Within r²SCAN+D3(BJ)+SOC, the (110) facet of Mg₂YAg (space group F4̄3m) (7.4 Å slab) (remark: doubtful: it includes the strain energy of another functional's geometry) is found to have a surface energy γ of 1.1 J m⁻².
Within HSE06, the (112̄0) facet of V₄ZnC₂S (space group P6̄m2) (4.5 Å slab) (remark: doubtful: it includes the strain energy of another functional's geometry) is found to have a surface energy γ of 2.2 J m⁻².
The (110) surface of Y4ScAu5 (space group P4/mmm) (9.9 Å film) was studied in PBEsol, where its surface energy γ equals 1.1 J m⁻².
The (110) facet of gadolinium digermanate (space group C2/m) (5.5 Å slab) was studied in rigid-ion Morse (force field), where its surface energy γ equals 0.9 J m⁻².
Within HISS, the (001) facet of ZrGe₃ (space group Cmcm) (9.6 Å slab) (remark: doubtful: it includes the strain energy of another functional's geometry) is found to have a surface energy γ of 1.2 J m⁻².
Within PET-OMAD-S (machine-learned potential), the (010) facet of CuPS (space group Pnma) (5.3 Å slab) is found to have a surface energy γ of 0.5 J m⁻².
The (100) facet of MoPtNi₂ (space group I4/mmm) (7.5 Å slab) was studied in r²SCAN, where its surface energy γ equals 2.5 J m⁻².
The (11-20) surface of MgTi5 (space group P-6m2) (5.8 Å film) was studied in LDA (remark: doubtful: it includes the strain energy of another functional's geometry), where its surface energy γ equals 1.8 J m⁻².
The (112̄0) facet of SrCu₂Sn (space group P6₃/mmc) (8.8 Å slab) was studied in PBEsol, where its surface energy γ equals 0.9 J m⁻².
The (001) facet of NiCu₃ (space group Pmmn) (4.3 Å slab) was studied in r²SCAN, where its surface energy γ equals 1.7 J m⁻².
Within TM, the (100) facet of KAgSe (space group P4/nmm) (17.8 Å slab) (remark: doubtful: it includes the strain energy of another functional's geometry) is found to have a surface energy γ of 0.5 J m⁻².
The (101) surface of Sr6Sb3O2 (space group I4/mmm) (9.7 Å film) was studied in r²SCAN, where its surface energy γ equals 0.6 J m⁻².